Relaxed structures from a DFT study of CO2 adsorbed on Si-terminated Mo3Si(110) precovered with 3.0 CO per nm²

They can include metastable forms and reference structures, such as a clean host or a free molecule. Learned potentials proposed many of the starting structures, and made any amorphous part.

A slab (C5Mo48O6Si24), relaxed in rev-vdW-DF2 with the first 32 atoms held:
83
Lattice="11.9807 0 0 -3.9936 11.2955 0 0 0 25" pbc="T T F"
Si 5.99 0 6
Si 9.984 1.412 6
Si 1.997 2.824 6
Si 5.99 4.236 6
Si -1.997 5.648 6
Si 1.997 7.06 6
Si 5.99 8.472 6
Si -1.997 9.884 6
Mo 0.499 0.706 6.865
Mo 3.494 0.706 6.865
Mo -0.499 3.53 6.865
Mo 8.486 3.53 6.865
Mo 4.493 6.354 6.865
Mo 7.488 6.354 6.865
Mo 0.499 9.178 6.865
Mo 3.494 9.178 6.865
Mo 7.987 0.706 7.729
Mo 5.99 2.118 7.729
Mo 3.994 3.53 7.729
Mo 1.997 4.942 7.729
Mo 0 6.354 7.729
Mo -1.997 7.766 7.729
Mo 7.987 9.178 7.729
Mo 5.99 10.589 7.729
Mo 1.498 2.118 8.594
Mo 10.483 2.118 8.594
Mo 6.489 4.942 8.594
Mo 9.485 4.942 8.594
Mo 2.496 7.766 8.594
Mo 5.491 7.766 8.594
Mo -1.498 10.589 8.594
Mo 1.498 10.589 8.594
Si 11.978 0 9.427
Si 3.997 1.422 9.44
Si 7.987 2.828 9.44
Si 0.01 4.235 9.424
Si 4.011 5.641 9.425
Si 7.98 7.063 9.434
Si 0.003 8.483 9.431
Si 3.988 9.879 9.429
Mo 9.428 0.63 10.311
Mo 6.544 0.775 10.311
Mo 2.552 3.625 10.339
Mo 1.469 6.252 10.311
Mo -1.41 6.42 10.31
Mo -2.58 9.121 10.315
Mo 6.509 9.278 10.307
Mo 5.44 3.427 10.37
Mo 2.007 0.71 11.148
Mo -0.015 2.108 11.114
Mo 10.001 3.541 11.146
Mo 8.03 4.967 11.135
Mo 3.982 7.746 11.148
Mo 1.986 9.171 11.132
Mo 5.995 6.351 11.154
Mo 0.004 10.605 11.171
Mo 3.595 5.143 12.139
Mo 8.437 7.677 12.077
Mo -0.451 7.862 12.071
Mo 7.613 2.231 12.225
Mo 4.392 10.43 12.21
Mo 4.381 2.005 12.25
Mo 0.416 4.816 12.271
Mo 7.579 10.715 12.26
Si 1.928 2.829 12.641
Si 6.051 0.074 12.663
Si 9.954 1.338 12.662
Si 6.117 4.242 12.72
Si -1.941 5.733 12.695
Si 1.901 7.018 12.671
Si 6.068 8.529 12.66
Si -2.033 9.819 12.684
C 4.688 3.881 13.969
C 7.488 2.235 14.241
O 3.828 4.821 14.218
C 4.361 10.407 14.241
O 4.465 2.638 14.278
C 0.55 4.871 14.295
C 7.612 10.619 14.283
O 7.434 2.257 15.395
O 0.604 4.889 15.447
O 4.339 10.379 15.394
O 7.632 10.59 15.438

A slab (C5Mo48O6Si24), relaxed in rev-vdW-DF2 with the first 32 atoms held:
83
Lattice="11.9807 0 0 -3.9936 11.2955 0 0 0 25" pbc="T T F"
Si 5.99 0 6
Si 9.984 1.412 6
Si 1.997 2.824 6
Si 5.99 4.236 6
Si -1.997 5.648 6
Si 1.997 7.06 6
Si 5.99 8.472 6
Si -1.997 9.884 6
Mo 0.499 0.706 6.865
Mo 3.494 0.706 6.865
Mo -0.499 3.53 6.865
Mo 8.486 3.53 6.865
Mo 4.493 6.354 6.865
Mo 7.488 6.354 6.865
Mo 0.499 9.178 6.865
Mo 3.494 9.178 6.865
Mo 7.987 0.706 7.729
Mo 5.99 2.118 7.729
Mo 3.994 3.53 7.729
Mo 1.997 4.942 7.729
Mo 0 6.354 7.729
Mo -1.997 7.766 7.729
Mo 7.987 9.178 7.729
Mo 5.99 10.589 7.729
Mo 1.498 2.118 8.594
Mo 10.483 2.118 8.594
Mo 6.489 4.942 8.594
Mo 9.485 4.942 8.594
Mo 2.496 7.766 8.594
Mo 5.491 7.766 8.594
Mo -1.498 10.589 8.594
Mo 1.498 10.589 8.594
Si 0.003 0.005 9.439
Si 3.994 1.4 9.429
Si 7.991 2.826 9.429
Si -0.011 4.233 9.429
Si 3.997 5.652 9.437
Si 7.978 7.062 9.436
Si 0.001 8.476 9.429
Si 3.999 9.876 9.436
Mo 9.405 0.649 10.314
Mo 6.58 0.76 10.311
Mo 5.457 3.427 10.315
Mo 2.563 3.624 10.318
Mo 1.413 6.287 10.315
Mo -1.476 6.457 10.311
Mo -2.523 9.083 10.314
Mo 6.542 9.252 10.325
Mo 2.006 0.714 11.146
Mo 0.005 2.13 11.146
Mo 7.984 4.944 11.147
Mo 2 9.176 11.147
Mo 9.983 3.542 11.155
Mo 5.978 6.334 11.158
Mo 3.979 7.747 11.158
Mo 0.011 10.593 11.155
Mo 7.572 10.708 12.037
Mo 4.432 2.022 12.064
Mo 0.429 4.852 12.064
Mo 7.587 2.254 12.245
Mo 3.527 4.987 12.157
Mo -0.404 7.904 12.245
Mo 8.383 7.65 12.266
Mo 4.418 10.454 12.266
Si 6.045 0.084 12.671
Si 9.951 1.327 12.671
Si 2.04 2.884 12.683
Si 5.937 4.175 12.675
Si -1.936 5.727 12.671
Si 1.957 6.99 12.673
Si 6.015 8.506 12.674
Si -2.066 9.824 12.671
C 7.519 2.289 14.27
C 8.374 7.725 14.29
C -0.345 7.85 14.269
C 4.491 10.469 14.29
O 3.736 5.308 15.194
O 7.501 2.321 15.425
O 8.366 7.741 15.445
O -0.305 7.842 15.425
O 4.508 10.465 15.445
C 2.99 4.581 15.735
O 2.247 3.858 16.269

A slab (C5Mo48O6Si24), relaxed in rev-vdW-DF2 with the first 32 atoms held:
83
Lattice="11.9807 0 0 -3.9936 11.2955 0 0 0 25" pbc="T T F"
Si 5.99 0 6
Si 9.984 1.412 6
Si 1.997 2.824 6
Si 5.99 4.236 6
Si -1.997 5.648 6
Si 1.997 7.06 6
Si 5.99 8.472 6
Si -1.997 9.884 6
Mo 0.499 0.706 6.865
Mo 3.494 0.706 6.865
Mo -0.499 3.53 6.865
Mo 8.486 3.53 6.865
Mo 4.493 6.354 6.865
Mo 7.488 6.354 6.865
Mo 0.499 9.178 6.865
Mo 3.494 9.178 6.865
Mo 7.987 0.706 7.729
Mo 5.99 2.118 7.729
Mo 3.994 3.53 7.729
Mo 1.997 4.942 7.729
Mo 0 6.354 7.729
Mo -1.997 7.766 7.729
Mo 7.987 9.178 7.729
Mo 5.99 10.589 7.729
Mo 1.498 2.118 8.594
Mo 10.483 2.118 8.594
Mo 6.489 4.942 8.594
Mo 9.485 4.942 8.594
Mo 2.496 7.766 8.594
Mo 5.491 7.766 8.594
Mo -1.498 10.589 8.594
Mo 1.498 10.589 8.594
Si 0.026 0.01 9.435
Si 3.966 1.401 9.447
Si 7.991 2.834 9.421
Si -0.006 4.235 9.434
Si 3.986 5.647 9.446
Si 7.988 7.054 9.443
Si 0.007 8.462 9.44
Si 3.989 9.883 9.418
Mo 9.418 0.618 10.304
Mo 6.57 0.777 10.316
Mo 5.409 3.461 10.31
Mo 2.507 3.617 10.316
Mo 1.455 6.283 10.317
Mo -1.413 6.411 10.307
Mo -2.518 9.091 10.328
Mo 6.521 9.28 10.307
Mo -0.037 2.095 11.127
Mo 9.969 3.525 11.14
Mo 2.011 9.177 11.147
Mo 0.034 10.583 11.131
Mo 7.974 4.935 11.156
Mo 5.989 6.367 11.151
Mo 4.005 7.786 11.154
Mo 2.001 0.697 11.262
Mo 4.485 2.037 12.044
Mo 7.519 10.646 12.034
Mo 7.553 2.212 12.069
Mo 8.431 7.706 12.08
Mo 0.363 4.801 12.222
Mo 3.569 5.057 12.288
Mo -0.388 7.886 12.264
Mo 4.393 10.467 12.271
Si 6.022 0.06 12.685
Si 9.92 1.329 12.665
Si 2.012 3.013 12.726
Si 5.95 4.173 12.687
Si -1.98 5.752 12.664
Si 1.962 6.987 12.671
Si 6.044 8.527 12.693
Si -2.019 9.732 12.784
C 2.074 0.733 13.408
O 2.11 1.867 14.1
O -1.909 10.932 14.135
C 0.305 4.705 14.241
C 3.6 4.965 14.3
C -0.443 7.925 14.285
C 4.457 10.539 14.298
O 0.263 4.635 15.393
O -0.454 7.958 15.44
O 3.609 4.912 15.455
O 4.476 10.555 15.452

A slab (C5Mo48O6Si24), relaxed in rev-vdW-DF2 with the first 32 atoms held:
83
Lattice="11.9807 0 0 -3.9936 11.2955 0 0 0 25" pbc="T T F"
Si 5.99 0 6
Si 9.984 1.412 6
Si 1.997 2.824 6
Si 5.99 4.236 6
Si -1.997 5.648 6
Si 1.997 7.06 6
Si 5.99 8.472 6
Si -1.997 9.884 6
Mo 0.499 0.706 6.865
Mo 3.494 0.706 6.865
Mo -0.499 3.53 6.865
Mo 8.486 3.53 6.865
Mo 4.493 6.354 6.865
Mo 7.488 6.354 6.865
Mo 0.499 9.178 6.865
Mo 3.494 9.178 6.865
Mo 7.987 0.706 7.729
Mo 5.99 2.118 7.729
Mo 3.994 3.53 7.729
Mo 1.997 4.942 7.729
Mo 0 6.354 7.729
Mo -1.997 7.766 7.729
Mo 7.987 9.178 7.729
Mo 5.99 10.589 7.729
Mo 1.498 2.118 8.594
Mo 10.483 2.118 8.594
Mo 6.489 4.942 8.594
Mo 9.485 4.942 8.594
Mo 2.496 7.766 8.594
Mo 5.491 7.766 8.594
Mo -1.498 10.589 8.594
Mo 1.498 10.589 8.594
Si 0.009 0.004 9.43
Si 3.991 1.413 9.441
Si 7.993 2.833 9.422
Si 0.004 4.229 9.435
Si 3.995 5.658 9.436
Si 7.987 7.055 9.435
Si 0.003 8.474 9.426
Si 3.988 9.888 9.434
Mo 9.422 0.619 10.306
Mo 6.537 0.784 10.325
Mo 5.429 3.45 10.306
Mo 2.546 3.609 10.327
Mo 1.417 6.295 10.309
Mo -1.409 6.408 10.313
Mo -2.526 9.071 10.319
Mo 6.523 9.276 10.316
Mo 9.989 3.523 11.147
Mo 7.993 4.95 11.146
Mo 5.994 6.365 11.149
Mo 2 0.695 11.158
Mo -0.005 2.105 11.15
Mo 3.991 7.779 11.153
Mo 1.997 9.185 11.152
Mo 0.001 10.591 11.152
Mo 7.57 2.23 12.029
Mo 3.568 5.053 12.06
Mo 8.42 7.676 12.073
Mo 7.552 10.661 12.08
Mo 4.418 2.015 12.3
Mo 0.422 4.802 12.257
Mo -0.41 7.899 12.254
Mo 4.397 10.478 12.28
Si 6.016 0.055 12.688
Si 9.93 1.328 12.665
Si 2.036 2.859 12.679
Si 5.947 4.164 12.65
Si -1.947 5.732 12.668
Si 1.952 6.984 12.658
Si 6.042 8.533 12.689
Si -2.051 9.83 12.687
C 4.517 2.165 14.312
C 0.533 4.824 14.274
C -0.474 7.92 14.278
C 4.468 10.552 14.305
O 3.828 5.445 15.283
O 0.59 4.83 15.431
O -0.483 7.943 15.434
O 4.553 2.243 15.467
O 4.494 10.569 15.46
C 3.565 5.073 16.365
O 3.308 4.71 17.442

A slab (C5Mo48O6Si24), relaxed in rev-vdW-DF2 with the first 32 atoms held:
83
Lattice="11.9807 0 0 -3.9936 11.2955 0 0 0 25" pbc="T T F"
Si 5.99 0 6
Si 9.984 1.412 6
Si 1.997 2.824 6
Si 5.99 4.236 6
Si -1.997 5.648 6
Si 1.997 7.06 6
Si 5.99 8.472 6
Si -1.997 9.884 6
Mo 0.499 0.706 6.865
Mo 3.494 0.706 6.865
Mo -0.499 3.53 6.865
Mo 8.486 3.53 6.865
Mo 4.493 6.354 6.865
Mo 7.488 6.354 6.865
Mo 0.499 9.178 6.865
Mo 3.494 9.178 6.865
Mo 7.987 0.706 7.729
Mo 5.99 2.118 7.729
Mo 3.994 3.53 7.729
Mo 1.997 4.942 7.729
Mo 0 6.354 7.729
Mo -1.997 7.766 7.729
Mo 7.987 9.178 7.729
Mo 5.99 10.589 7.729
Mo 1.498 2.118 8.594
Mo 10.483 2.118 8.594
Mo 6.489 4.942 8.594
Mo 9.485 4.942 8.594
Mo 2.496 7.766 8.594
Mo 5.491 7.766 8.594
Mo -1.498 10.589 8.594
Mo 1.498 10.589 8.594
Si 3.985 1.426 9.429
Si 7.987 2.825 9.438
Si 0.007 4.233 9.426
Si 3.999 5.641 9.433
Si 7.987 7.055 9.427
Si -0.002 8.477 9.441
Si 3.988 9.877 9.421
Si -3.989 11.288 9.431
Mo 9.43 0.622 10.315
Mo 6.514 0.81 10.303
Mo 2.545 3.634 10.343
Mo 1.44 6.285 10.319
Mo -1.409 6.41 10.309
Mo -2.538 9.103 10.323
Mo 6.554 9.255 10.305
Mo 5.432 3.432 10.366
Mo -0.021 2.095 11.115
Mo 9.993 3.526 11.147
Mo 8.022 4.95 11.133
Mo 5.989 6.342 11.146
Mo 3.99 7.755 11.147
Mo 1.996 9.192 11.132
Mo 2.006 0.709 11.152
Mo 0.015 10.619 11.164
Mo 8.412 7.645 12.034
Mo 4.423 10.469 12.03
Mo 4.379 2.006 12.242
Mo 7.615 2.213 12.24
Mo 3.594 5.148 12.152
Mo 0.413 4.811 12.257
Mo -0.423 7.912 12.26
Mo 7.565 10.687 12.295
Si 1.923 2.825 12.636
Si 6.079 0.066 12.665
Si 9.972 1.347 12.679
Si 6.116 4.231 12.719
Si -1.938 5.744 12.677
Si 1.923 7.021 12.668
Si 6.049 8.532 12.661
Si -2.038 9.846 12.678
C 4.687 3.871 13.967
O 3.829 4.809 14.228
C 7.492 2.162 14.26
O 4.459 2.624 14.266
C 0.577 4.806 14.277
C -0.513 7.893 14.287
C 7.48 10.558 14.317
O 7.435 2.165 15.413
O 0.645 4.801 15.429
O -0.542 7.896 15.441
O 7.447 10.51 15.471

A slab (C4Mo48O4Si24), relaxed in rev-vdW-DF2 with the first 32 atoms held:
80
Lattice="11.9807 0 0 -3.9936 11.2955 0 0 0 25" pbc="T T F"
Si 5.99 0 6
Si 9.984 1.412 6
Si 1.997 2.824 6
Si 5.99 4.236 6
Si -1.997 5.648 6
Si 1.997 7.06 6
Si 5.99 8.472 6
Si -1.997 9.884 6
Mo 0.499 0.706 6.865
Mo 3.494 0.706 6.865
Mo -0.499 3.53 6.865
Mo 8.486 3.53 6.865
Mo 4.493 6.354 6.865
Mo 7.488 6.354 6.865
Mo 0.499 9.178 6.865
Mo 3.494 9.178 6.865
Mo 7.987 0.706 7.729
Mo 5.99 2.118 7.729
Mo 3.994 3.53 7.729
Mo 1.997 4.942 7.729
Mo 0 6.354 7.729
Mo -1.997 7.766 7.729
Mo 7.987 9.178 7.729
Mo 5.99 10.589 7.729
Mo 1.498 2.118 8.594
Mo 10.483 2.118 8.594
Mo 6.489 4.942 8.594
Mo 9.485 4.942 8.594
Mo 2.496 7.766 8.594
Mo 5.491 7.766 8.594
Mo -1.498 10.589 8.594
Mo 1.498 10.589 8.594
Si 11.975 0.006 9.438
Si 3.992 1.402 9.44
Si 7.995 2.821 9.438
Si 0 4.235 9.425
Si 4.003 5.651 9.428
Si 7.979 7.055 9.44
Si 0 8.482 9.428
Si 3.989 9.877 9.429
Mo 9.435 0.635 10.322
Mo 6.581 0.757 10.312
Mo 5.464 3.423 10.315
Mo 2.534 3.628 10.317
Mo 1.435 6.265 10.304
Mo -1.417 6.422 10.317
Mo -2.587 9.117 10.315
Mo 6.507 9.281 10.312
Mo 3.982 7.748 11.146
Mo 1.984 9.161 11.146
Mo 1.993 0.715 11.154
Mo 0.006 2.131 11.153
Mo 9.995 3.54 11.153
Mo 7.997 4.942 11.154
Mo 5.991 6.346 11.155
Mo -0.007 10.588 11.156
Mo 4.429 2.038 12.081
Mo 3.564 5.022 12.069
Mo 8.431 7.678 12.081
Mo -0.447 7.858 12.07
Mo 4.382 10.435 12.215
Mo 7.585 2.245 12.263
Mo 0.413 4.819 12.271
Mo 7.574 10.722 12.264
Si 6.023 0.089 12.661
Si 9.941 1.35 12.671
Si 2.054 2.878 12.691
Si 5.939 4.176 12.683
Si -1.964 5.72 12.691
Si 1.935 6.973 12.666
Si 6.062 8.532 12.661
Si -2.036 9.815 12.683
C 4.344 10.397 14.242
C 7.493 2.252 14.286
C 0.47 4.891 14.297
C 7.602 10.626 14.287
O 7.461 2.27 15.441
O 4.311 10.36 15.396
O 7.624 10.594 15.442
O 0.487 4.91 15.452
